Calculated properties

rhombohedral yttrium bromide in R-3 / r2SCAN+D4 / total magnetic moment per atom 0.0 μB per atom
trigonal BaAu2Te2 in P-3m1 / r2SCAN+rVV10 / total magnetic moment per atom 0.0 μB per atom
LuZrSb in I4/mmm / r2SCAN+rVV10 / total magnetic moment per atom 0.0 μB per atom
tetragonal SrPbSnF6 in P4/nmm / r2SCAN+rVV10 / total magnetic moment per atom 0.0 μB per atom
orthorhombic Li4MgTe3 in Ibca / r²SCAN / total magnetic moment per atom 0.0 μB per atom
orthorhombic ordered K0.875Na0.125ScCl2F2 in Fmm2 / r²SCAN / total magnetic moment per atom 0.0 μB per atom
cubic Ta3MoC4 in Pm-3m / r²SCAN / total magnetic moment per atom 0.0 μB per atom
orthorhombic ScNiB4 in Cmmm / GGA-PBE / total magnetic moment per atom 0.0 μB per atom
Cd(HF)(AsF6)2 in P21/c / r²SCAN / total magnetic moment per atom 0.0 μB per atom
rhombohedral SrSn3S4 in R3 / r2SCAN+rVV10 / total magnetic moment per atom 0.0 μB per atom
triclinic RuMo2Se4 in P-1 / r2SCAN+rVV10 / total magnetic moment per atom 0.0 μB per atom
PrNiH4 in Cmcm / r²SCAN (remark: 4f moments left out) / total magnetic moment per atom 0.0 μB per atom